Computed values

- hexagonal La2O3, Au_La center: DFT-HSE06 (remark: a charge may not be stable; a further charge may be stable; the carriers may be the host's own) maximum stable charge state 4 e
- InAl3As4 (P-43m), Ir on Al's site, an ordered alloy: r2SCAN with HSE06 band edges (remark: a charge may not be stable) maximum stable charge state 2 e
- MgZnO2 (Pmc21), interstitial Ni, an ordered alloy: DFT-HSE06 (remark: a lower state may be missing; a further charge may be stable; this method missed its lab check) maximum stable charge state 2 e, minimum stable charge state 0.00 e
- ordered In0.5Al0.5P (P-4m2), Na_Al center: DFT-HSE06 (remark: a charge may not be stable; a further charge may be stable) maximum stable charge state 4 e
- ordered AlSb0.75As0.25 (P-43m), H_As center, alloy with ordered site occupancies: DFT-HSE06 (remark: a further charge may be stable) maximum stable charge state 2 e, minimum stable charge state -2 e
- ordered Ga0.75Al0.25P (P-43m), Mo_i center, alloy with ordered site occupancies: DD-RSH-CAM (remark: a lower state may be missing; a further charge may be stable; a charge may not be stable; this method missed its lab check) maximum stable charge state 3 e
- ordered ZnSe0.25S0.75 (P-43m), C_Zn center, alloy with ordered site occupancies: DFT-HSE06 maximum stable charge state 2 e, minimum stable charge state -2 e
- zinc-blende InSb, Se_Sb center: DFT-HSE06 (remark: a further charge may be stable; this method missed its lab check) maximum stable charge state 1 e, minimum stable charge state 0.00 e